Simulation summary

Crystal; System; Method; Remark; Log10 of the net rate per site in s⁻¹, ignoring competing reactions (150 °C); Log10 of the net rate per site in s⁻¹, ignoring competing reactions (250 °C); Log10 of the net rate per site in s⁻¹, ignoring competing reactions (350 °C)
amorphous SiO2 with 4.1 OH per nm²; "reaction [C4H9O3P]H* + HfCl4 → [C4H9O3P]HfCl3* + HCl at a full inhibitor layer of butylphosphonic acid (bound by BuPO3H2 + OH* → PC4H10O3* + H2O; 3.4 per nm²), 1.45 nm² cell, gas at 10 Pa"; transition-state theory on HSE06-D3(BJ)//r2SCAN+rVV10; "not checked against measurements; a chelated product may be lower; an unconfirmed saddle; one patch of a glass that a learned potential made; the separated products may be too high; the slab has a lower form; with estimated vibrations"; 1.7; 3.7; 4.1